Calculated properties

MACE-MPA-0 (machine-learned potential) gives a S_{Te} center (3-fold site) in GeBi₂Te₄ (space group R-3m) (1/16 substitution) (remark: doubtful: it includes the strain energy of another functional's geometry) a ΔE_sub of 0.04 eV.
hybrid DFT (HSE06) predicts that the (110) face of potassium gold carbide KAuC₂ (space group P4/mmm) (film 14.9 angstroms in thickness) has a CBM depth below vacuum of 2.75 eV.
SCAN0 predicts that the barium strontium tantalum nitride BaSr₂TaN₃ (space group Amm2) (remark: doubtful: it includes the strain energy of another functional's geometry) has a ΔH_mix relative to Sr₃TaN₃ (Cmcm) and Ba₃TaN₃ (Cmcm) of 24.64 meV per atom.
r2SCAN+D3(BJ) predicts that Ga₂NAs (space group Pm) has a N(E) within ~0.4 eV of E_F of 0.078 states/eV per atom.
AM05 gives Pt substituting for Pd in VPd2Ag (space group P4/mmm) (1 in 16) (remark: doubtful: it includes the strain energy of another functional's geometry) a ΔE_sub of -0.40 eV.
BLYP predicts that a (010)-oriented Mg₂Zn₃S₄Se surface (space group Imm2) (film 7.8 angstroms in thickness) has a CBM depth below vacuum of 3.09 eV.
optPBE-vdW predicts that a (010)-oriented intermetallic Y₂PdCuAl₄ surface (space group Amm2) (film 10.6 angstroms in thickness) has a workfunction of 4.14 eV.
rev-vdW-DF2 predicts that a (100)-oriented intermetallic Ti₄Al surface (space group Imma) (film 8.8 angstroms in thickness) has a workfunction of 4.16 eV.